ordered Sr0.5Ca0.5Ru2As2 (space group No. 65) / r²SCAN / shear modulus μ: 47 GPa / Young modulus: 118 GPa
SrRh2Ge2 (space group No. 139) / r²SCAN / shear modulus μ: 60 GPa / Young modulus: 147 GPa
MgZr2Nb (space group No. 225) / GGA-PBE / shear modulus μ: 24 GPa / Young modulus: 67 GPa
ReFeAl2 (space group No. 129) / r²SCAN / shear modulus μ: 116.3 GPa / Young modulus: 284 GPa